According to r²SCAN, a neutral W-on-vanadium antisite defect (5-fold site) in W2V2S5Te3 (#6) (24 atoms per supercell, pure elements as reference) (remark: doubtful: it includes the strain energy of another functional's geometry) has a formation enthalpy of 0.44 eV.